Calculated properties

| Formula | Case | Theory | Remark | IR intensity per cell with the field normal to the surface [km/mol] |
|---|---|---|---|---|
| α-cristobalite SiO2(101) with 4.9 single silanols per nm² | band of the Si-O stretch of OH bonded to Si (mixed with the bend of OH bonded to Si; motion of the slab's own bonds; the lower in wavenumber of 2 such; 3 modes per cell) at the reacting site before the step Sn-O-H* + HfCl4 → Sn-O-HfCl3* + HCl (earlier: SnCl4 binds at O-H and loses Cl as HCl, then H2O replaces the grafted group's Cl with OH, releasing HCl (three times)), 1.6 nm² cell | DFT (PBEsol) | not checked against measurements | 230 |